ScTiN (#62), (100) face, 10.6 Å film | r²SCAN+D3(BJ) | calculated VBM–CBM gap: 0.0 eV
Ta2Co6B (#225), (111) face, 8.5 Å film | PBEsol | calculated VBM–CBM gap: 0.0 eV
HfGeN2O (Cc) | HSE03 | calculated VBM–CBM gap: 4.6 eV
Cs2MoOF5 (#107) | HSEsol | calculated VBM–CBM gap: 3.2 eV
CaPdAgZn (#160), (11-20) face, 8.8 Å film | HSE06 | calculated VBM–CBM gap: 0.0 eV
Sc2Pd2Ge (#15), (110) face, 9.5 Å film | SG4 | calculated VBM–CBM gap: 0.0 eV
Pt5Al (#189), (10-10) face, 16.6 Å film | WC | calculated VBM–CBM gap: 0.0 eV
InGa3Al2N6 (#5), (100) face, 9.6 Å film | HSE06 | calculated VBM–CBM gap: 2.7 eV
NdRh2P2 (P4/nmm), (100) surface, 4.1 Å film | PBEsol+SOC | calculated VBM–CBM gap: 0.0 eV
Y3Ni2Ag3 (#189) | r2SCAN | calculated VBM–CBM gap: 0.0 eV
HfPt2O6 (#162), (11-20) face, 10.4 Å film | vdW-DF3-opt2 | calculated VBM–CBM gap: 0.2 eV
Sc3PtGa5 (#189), (10-10) face, 22.9 Å film | PBEsol | calculated VBM–CBM gap: 0.0 eV